DFT results

When Y2TaN3O [Immm] is calculated with HSE06, the formation energy per atom is -1.82 eV per atom.

We ran LDA on Ge₃SeTe₂ [Pmmn, No. 59] (-1% biaxial strain in the (100) plane) and found that its theoretical E_g (direct) is 0.455 eV.

When lead(II) metasilicate [Pmmn, No. 59] (on the lattice of PbCO3) is calculated with HSE06, the absorption edge at α = 10 μm⁻¹ is 4.896 eV, the reflectivity R(λ = 589 nm) is 13.70 %, the refractive index at a wavelength of 589 nm is 2.175, the Im(ñ) at 589 nm is 0.000, the refractive index at a wavelength of 193 nm is 2.645 and the Im(ñ) at 193 nm is 0.887. In the lab, unstrained PbSiO3 (monoclinic) shows a refractive index of 1.961 (at 589 nm, single value).

When infinite-layer nickelate GdNiO₂ (at 8 GPa) is calculated with PBEsol, the average DOS within approximately ±0.2 eV of the Fermi level is 0.339 states/eV per atom, the Fermi velocity averaged over the Fermi surface is 4.573 10⁵ m/s, the spin polarization near the Fermi level is -4.49 % and the largest local spin magnetic moment μ_spin is 6.846 Bohr magnetons.